{"formula": "fluorine-passivated α-Al2O3(0001) with 10.2 fluorine atoms per nm²", "case": "ligand transfer F* + GeCl4 → Cl* + GeFCl3, which hands Cl to a top Al atom (originally bonded to 2 O and 2 F), 1.37 nm² cell", "xc": "transition-state theory on rev-vdW-DF2//r²SCAN+rVV10", "remark": "r2SCAN+rVV10 missed its lab check on barriers; the products lie above the transition state; the starting site has a lower form", "log10 of the rate of passing over the activation barrier in s⁻¹ per available site, gas reactant at 1 Torr, 150 °C": -1.3, "log10 of the rate of passing over the activation barrier in s⁻¹ per available site, gas reactant at 1 Torr, 250 °C": -0.9, "log10 of the rate of passing over the activation barrier in s⁻¹ per available site, gas reactant at 1 Torr, 350 °C": -0.6, "log10 of the first-order rate constant in s⁻¹ for reaction of the adsorbed reactant at 150 °C": 7.3, "log10 of the first-order rate constant in s⁻¹ for reaction of the adsorbed reactant at 250 °C": 8.2, "log10 of the first-order rate constant in s⁻¹ for reaction of the adsorbed reactant at 350 °C": 8.9}
{"formula": "one adsorbed Au atom on a (111)-oriented Ag substrate compressed by 3% along both in-plane directions", "xc": "transition-state theory on r²SCAN+rVV10", "remark": "not checked against measurements; only a scale, as the barrier is under 3 kT", "surface-diffusion hop rate per path, lowest-barrier direction, 25 °C [s⁻¹]": 1.4e+11, "surface-diffusion hop rate per path, lowest-barrier direction, 100 °C [s⁻¹]": 2.1e+11, "surface-diffusion hop rate per path, lowest-barrier direction, 250 °C [s⁻¹]": 3.4e+11, "surface-diffusion hop rate per path, lowest-barrier direction, 400 °C [s⁻¹]": 4.4e+11}
{"formula": "monoclinic Ga2O3", "case": "Ni_i center, charge +2, 2 unpaired electrons", "xc": "HSE06 (partly with r²SCAN force constants) + T-matrix", "remark": "not checked against measurements; the defect's scattering is probably a little low; a charged defect's resonance can depend on the cell's size; leaves out scattering by the defect's spin or reorientation", "lowest-lying phonon scattering resonance frequency, phase-shift derived, sharp or broad [THz]": 2.6}
{"formula": "bare zinc-blende ZnS(110)", "case": "O atom (bonded to H and C, and to Zn of the surface; donating an H bond to S) of intact adsorbed EtOH, coverage 0.82 per nm²", "xc": "r²SCAN+rVV10", "O–H bond length [Å]": 0.97, "O–C bond length [Å]": 1.45, "adsorbate–substrate bond distance d(O–Zn) [Å]": 2.08, "H-to-acceptor separation in the H bond donated to sulfur [Å]": 2.56, "height above the topmost non-hydrogen atom of the adsorbate-free surface [Å]": 1.3}
{"formula": "amorphous In-Ga-Zn oxide (In:Ga:Zn = 1:1:2)", "case": "O atom (bonded to 1 Ga and 3 Zn; 3.73 Å from the defect) at an O vacancy with one H 4.8 Å away (charge -1; as H on metal; the missing O was bonded to 1 In and 2 Zn; the metals nearest to the vacant site are In at 1.4 Å, Zn at 2.0 Å, Zn at 2.5 Å, Zn at 3.1 Å and Zn at 3.3 Å)", "xc": "DFT (r2SCAN)", "remark": "not checked against measurements; a learned potential made the glass; metals trap two of the electrons, and in HSE06 such forms are almost never as stable as charge +1; without the cell's charged background, about 0.2 eV higher per unit of positive charge; with the core hole its sign may differ", "initial-state O 1s core-level shift (CLS) from the mean O binding energy in the defect-free film [eV]": 0.21, "defect-induced initial-state shift in the O 1s binding energy of the same atom [eV]": 0.01}
{"formula": "Ru", "sg": "P63/mmc", "case": "Cu-H pair (Cu on Ru's site and interstitial H), 96-site supercell", "xc": "RPBE on rescaled r²SCAN geometries", "remark": "not checked against measurements", "maximum binding energy among the configurations examined (attraction positive) [eV]": 0.050}
{"formula": "C on O's site with added H near the interface of amorphous HfO2 on amorphous InGaZnO4", "case": "6.7 Å into the amorphous InGaZnO4 from interface 1", "xc": "DFT (r2SCAN)", "remark": "one site in one model; includes a wider rearrangement of the stack; an unsure charge correction; the passivant doesn't stay bonded at the defect; a nearby site is lower; a lower state of another sort isn't counted; not checked against measurements", "energy change on passivation, atoms exchanged with H2 molecules, Fermi level at midgap of amorphous InGaZnO4 (negative if exothermic) [eV]": -0.43}
{"formula": "amorphous In-Zn mixed oxide with a molar In-to-Zn ratio of 5:1", "case": "In atom (neighbours O at 2.08, 2.13, 2.18 and 2.24 Å; H at 1.80 Å; nearest metal Zn at 3.10 Å; 1.8 Å from the defect) at two interstitial H from a split H2 (charge 0; as one H on metal and a hydroxyl; the metals nearest to either H are In at 1.8 Å, Zn at 2.3 Å, In at 2.6 Å, In at 2.8 Å and In at 3.2 Å)", "xc": "HSE06 on r²SCAN geometries", "remark": "such values missed their lab check, which had only other elements; a learned potential made the glass", "¹¹⁵In NMR quadrupolar coupling parameter C_Q [MHz]": 250, "asymmetry η_Q of the quadrupole coupling tensor": 0.60}
{"formula": "Hf on the Si site near the interface of HfO2 on Si(001)", "case": "8.1 Å into the Si from interface 2, the lower (001) face of Si against HfO2, at a site bonded to 4 Si", "xc": "TASK", "remark": "one site in one model; shallow levels aren't counted", "charge state of lowest formation energy over the whole Si band gap [e]": 0.00}
{"formula": "silanol-terminated SiO2 (α-cristobalite, (101) face) with 4.9 single ≡Si–OH sites per nm²", "case": "N atom (in ClH3NSi; bonded to 2 H and Si; accepting an H bond from O, donating an H bond to O) of the adsorbed product of the step O-SiHCl2* + NH3 → O-SiHCl(NH2)* + HCl (earlier: SiHCl3 binds at O-H and loses Cl as HCl), coverage 0.61 per nm²", "xc": "HSE06 ΔSCF on r²SCAN+rVV10 geometries", "remark": "not checked against measurements; the product may have lower forms", "XPS chemical shift of N 1s vs. N bonded to 3 H in NH3(g) [eV]": -0.52}
{"formula": "HfI4/monoclinic HfO2(-111) adsorption system, bare surface", "case": "coverage 0.76 per nm², intact", "xc": "HSE06-D3//r²SCAN+rVV10", "remark": "not checked against measurements", "electronic adsorption energy ΔE_ads, exothermic negative [eV]": -4.55}
{"formula": "a-In–Ga–Zn–O with cation ratio In:Ga:Zn = 2:3:1", "case": "Ga atom (bonded to 5 O and 1 H; to 5 O without the defect; 2.10 Å from the defect) at an O vacancy with one H 3.9 Å away (charge -1; as H on metal; the missing O was bonded to 1 In, 2 Ga and 1 Zn; the metals nearest to the vacant site are Zn at 1.5 Å, Ga at 1.8 Å, Ga at 2.1 Å, Zn at 2.6 Å and In at 3.6 Å)", "xc": "HSE06 on r²SCAN geometries", "remark": "such values missed their lab check; a learned potential made the glass; metals trap two of the electrons, and in HSE06 such forms are almost never as stable as charge +1", "⁷¹Ga quadrupole coupling constant (C_Q) [MHz]": 21.6}
{"formula": "tetragonal (P42/nmc) HfO2:La with La at a cation-site fraction of 12.5% and compensating V_O at an O-site fraction of 3.12%", "case": "clamped to the polar phase's (111) plane at +2% biaxial strain, in its own lowest orientation, one quasi-random Hf28La4O62 cell", "xc": "DFT-PBEsol", "remark": "the same calculation in r2SCAN+rVV10 missed its lab check; the tetragonal cell is distorted, and is tetragonal only on average", "relative energy ΔE (vs. monoclinic film) [meV per formula unit]": -46.6}
{"formula": "gaseous Al2(C4H11OSi)2(CH2SiMe3)4 (C4H11OSi has SMILES C[Si](C)(C)C[O-], CH2SiMe3 has SMILES C[Si](C)(C)[CH2-])", "case": "from the crystal with space group P-1, 2 formula units per primitive cell, hypothetical packing copied from the Ga analogue", "xc": "rev-vdW-DF2", "molecular dipole moment [D]": 0.00, "lowest harmonic wavenumber [cm⁻¹]": 12, "average Al–O bond length [Å]": 1.872, "average Al–C bond length [Å]": 1.971}
{"formula": "amorphous In-Zn oxide (In:Zn = 1:2)", "case": "O atom (bonded to 1 In and 3 Zn; 3.54 Å from the defect) at interstitial H (charge -1; as a hydroxyl; nearest metals Zn at 2.5 Å, Zn at 2.7 Å, In at 2.8 Å, Zn at 2.8 Å and In at 3.1 Å)", "xc": "HSE06 on r²SCAN geometries", "remark": "such values missed their lab check; a learned potential made the glass; it may ionize in a larger cell; metals trap two of the electrons, and in HSE06 such forms are almost never as stable as charge +1; includes a lasting rearrangement of the glass", "¹⁷O quadrupole coupling C_Q (eQV_zz/h) [MHz]": -1.67}
{"formula": "CHOH on Mo(110) with 1.8 preadsorbed CH2CHCHCH2 per nm²", "case": "1.12 nm² cell", "xc": "r²SCAN+rVV10//rev-vdW-DF2", "remark": "the same calculation in rev-vdW-DF2 missed its lab check on clean surfaces; an adsorbed state may be short-lived; the layer has a lower arrangement that the search missed", "ΔE_ads relative to the clean surface (positive = weaker adsorption) [eV]": 0.08}
{"formula": "polar orthorhombic (Pca21) Hf0.5Zr0.5O2 with La on 6.25% of the cation sites and H on 3.12% of the anion sites", "case": "stress-free, one quasi-random Hf15Zr15La2O62H2 cell, uniform polarization reversal through the tetragonal structure", "xc": "DFT (r2SCAN)", "remark": "not checked against measurements", "energy barrier to polarisation reversal, ΔE_b [meV per formula unit]": 64.2, "E_reversed − E_initial (dopants fixed in place) [meV per formula unit]": 37.6, "½ΔP on switching, c-axis component [μC/cm²]": 46.4}
{"formula": "BiSbTe3", "sg": "No. 10", "case": "Fe_Bi center, an ordered alloy", "xc": "r²SCAN+rVV10", "number of unpaired electrons in the 0 charge state": 5, "number of unpaired electrons in the -1 charge state": 4, "Fe local moment for q = 0 (PAW sphere) [Bohr magnetons]": 3.58, "Fe local moment for q = -1 (PAW sphere) [Bohr magnetons]": 3.36}
{"formula": "nitrided SiO2 on the 4H-SiC{0001} faces", "case": "N atom (bonded to 3 Si at 1.78 to 1.80 Å; 2.8 Å from the defect's centre; 1.0 Å into the 4H-SiC from the interface at the C face (000-1) of 4H-SiC) at interstitial H (charge -1; 0.5 Å into the amorphous SiO2 from the interface at the C face (000-1) of 4H-SiC) in a stack", "xc": "r²SCAN ΔSCF on HSE06 geometries", "remark": "atoms' shifts narrowly missed their lab check; one small model of the interface; its carriers may lie in a trap of the stack's own; the H stays a proton, with its electrons on the stack's own atoms", "N 1s XPS peak position in binding energy (4H-SiC VBM at zero, calibrated to one measured peak) [eV]": 396.04}
{"formula": "diamond(100)-(2×1), with one H on each dimer atom, after adsorbing 7.9 O per nm²", "case": "removal of one surface atom as CO2(g), 1.01 nm² cell", "xc": "HSE06//r²SCAN+rVV10", "remark": "not checked against measurements; an upper bound", "removal energy of the most easily removed site found, with surface species providing any ligands [eV]": 2.61}
{"formula": "MgO", "case": "v_O-Ti_Mg complex, charge +1, spin 1/2, about C2v symmetry, nucleus: O with 6 Mg at 2.09 to 2.11 Å, 4.67 Å from the atom with the most spin, mean of 2 alike", "xc": "r²SCAN on HSE06 geometries", "e²qQ/h for ¹⁷O [MHz]": -0.30, "N↑ − N↓ in the atom's Voronoi cell [electrons]": -0.002}
{"formula": "N2OSi2", "sg": "No. 36", "case": "O_N-Al_Si complex, charge 0, atom: O with 2 Si at 1.72 to 1.73 Å and 1 Al at 1.88 Å, part of the defect", "xc": "PBEsol ΔSCF on r²SCAN geometries", "remark": "such values missed their lab check", "O 1s binding energy shift with respect to the pristine bulk [eV]": 1.68}
{"formula": "reaction Al(CH3CH(CH2)CH3)2(iPr-amd)* → Al(CH3CH(CH2)CH3)2* + iPr-amd* on Al-terminated Ni2Al3(10-11)", "case": "iPr-amd: N,N'-diisopropylacetamidinate", "xc": "harmonic transition-state theory on r²SCAN+rVV10//rev-vdW-DF2", "remark": "the same calculation in rev-vdW-DF2 missed its lab check on barriers; the barrier may be far too high, as the path may not begin at the reactant's lowest pose", "log10 of the rate constant of the forward reaction in s⁻¹ at 200 °C": 5.7, "log10 of the rate constant of the forward reaction in s⁻¹ at 300 °C": 7.2, "log10 of the rate constant of the forward reaction in s⁻¹ at 400 °C": 8.2, "log10 of the site-normalized backward rate constant in s⁻¹ at unit coverages, 300 °C": -2.3, "log10 γ at 300 °C, γ = reaction probability per gas-surface collision": -0.2}
{"formula": "cluster of 3 gold atoms on an octahedrally coordinated (1T) SnS2 monolayer", "case": "lowest form found, unreacted with the surface", "xc": "rev-vdW-DF2", "remark": "the same calculation in r2SCAN+rVV10 missed its lab check; a much lower form may have been missed; the flat form may be barely stable, or a saddle", "energy per atom above the bulk-metal reference [eV]": 1.14, "E_b = (E_slab + n E_atom − E_cluster/slab)/n [eV]": 2.23}